DFT results

InAs (F-43m) with Ga on 3.12% of the In sites (5.6×10²⁰ cm⁻³), periodic array of neutral dopants, at the undoped r2SCAN+rVV10 lattice, site symmetry -43m | r2SCAN (remark: not checked against measurements) | mean Ga nearest-neighbour bond length: 2.492 angstrom | Ga displacement from the substitutional site: 0.00 angstrom | mean nearest-neighbour distance at the substitution site in the pristine host: 2.634 angstrom